First-principles data

Within DFT (r2SCAN), Ta6V3Fe3C2 (Imm2, No. 44) is found to have an occupation n_2p per C atom of 3.3 and a mean energy of the filled carbon 2p states measured from the Fermi level of -4.63 eV.
C9H8INO2S (P-1, No. 2) was studied in r2SCAN+rVV10, where its occupation n_2p per N atom equals 3.5, its mean energy of the filled nitrogen 2p states measured from the valence band edge equals -3.35 eV, its occupation n_3p per S atom equals 3.6, its mean energy of the filled sulfur 3p states measured from the valence band edge equals -3.68 eV, its occupation n_5p per I atom equals 4.8 and its mean energy of the filled iodine 5p states measured from the valence band edge equals -1.68 eV.
Within DFT (r2SCAN), LiCd4F10 (C2/m, No. 12) is found to have a total magnetic moment per atom of 0.07 μ_B/atom.
C14H24LiP (P-1, No. 2) was studied in r2SCAN+rVV10 shifted to the HSE06 gap, where its direct absorption edge (α = 1 μm⁻¹) equals 5.48 eV, its calculated onset–gap separation (E_onset − E_gap) equals 0.16 eV, its direct absorption edge (α = 10 μm⁻¹) equals 5.85 eV, its direct optical absorption coefficient α at λ = 589 nm equals 0.00 per μm and its photovoltaic efficiency limit of a 0.5 μm film from direct optical transitions equals 0.0 %.
Tl8NpS6 (R-3) was studied in r2SCAN+rVV10, where its shortest Np–S distance equals 2.72 Å and its shortest Tl–S distance equals 2.82 Å.
Within DFT (r2SCAN), V4W3Cr2 (C2/m, No. 12) is found to have a cell volume per atom of 13.7 Å³/atom.
Within DFT (r2SCAN), ordered In1.5Ga0.5F3 (Fm-3m, No. 225) is found to have an average volume of indium atoms by Bader partitioning of 27.2 Å³, an average volume of gallium atoms by Bader partitioning of 6.4 Å³ and an average volume of fluorine atoms by Bader partitioning of 14.7 Å³.
LaRh2In (P4/mmm, No. 123) was studied in DFT (r2SCAN), where its occupation n_5s per In atom equals 1.1, its mean energy of the filled indium 5s states measured from the Fermi level equals -6.48 eV, its occupation n_5p per In atom equals 2.0 and its mean energy of the filled indium 5p states measured from the Fermi level equals -3.13 eV.